First-principles data

When a surface Ru atom (bonded to 9 Ru, and to Cl of the adsorbate; 1.2 Å below the adsorbate-free surface's top heavy atom) beside intact adsorbed SiCl4 on (2×2)-O/Ru(0001) (0.25 ML, hcp hollow) (at a coverage of 0.99/nm²) is calculated with r2SCAN ΔSCF on r2SCAN+rVV10 geometries (remark: its lab check passed, but had no case like this; at best metastable, as a reacted form is lower), the core-level Ru 3d5/2 binding energy (from the Fermi level, calibrated to one measured line) is 279.57 eV, the core-level Ru 3d5/2 binding-energy shift (relative to the substrate's own line) is -0.43 eV, the initial-state part of the Ru 3d5/2 shift (relative to the substrate's own line) is -0.39 eV and the final-state (screening) part of the Ru 3d5/2 shift (relative to the substrate's own line) is -0.04 eV.